DFT results

Task: estimate the r2SCAN+rVV10 result for an unsupported (100) nanosheet comprising 8 cationic layers of t-Hf$_{0.5}$Zr$_{0.5}$O$_2$ (P42/nmc) (bare slab biaxially strained by -3%, Hf and Zr on alternating cation planes, indices based on a 3.6 × 3.6 × 5.2 Å unit cell) (remark: not checked against measurements).
Answer: in-plane stress along the cell's 5.03 Å edge (of the equally strained bulk crystal, positive if tensile) -5.43 GPa, in-plane stress perpendicular to the cell's 5.03 Å edge (of the equally strained bulk crystal, positive if tensile) -5.95 GPa and in-plane shear stress magnitude along the cell's 5.03 Å edge (of the equally strained bulk crystal) 0.03 GPa